Simulation summary

compound; system; method; remark; reaction energy from total electronic energies [eV]; free energy of reaction, ΔGr, at 200 °C and a partial pressure of 1 bar for each gas [eV]; free energy of reaction, ΔGr, at 300 °C and a partial pressure of 1 bar for each gas [eV]; free energy of reaction, ΔGr, at 400 °C and a partial pressure of 1 bar for each gas [eV]
reaction Mo(CH2CHCHCH2)3(g) + 3 chd(g) → Mo(s) + 3 cyclo[CH2CH2CH2CH2CHCH](g) + 3 CH2CHCCH(g); chd: 1,3-cyclohexadiene; RPBE//rev-vdW-DF2; this method missed its lab check, putting depositions too far uphill; 1.76; -0.43; -0.86; -1.29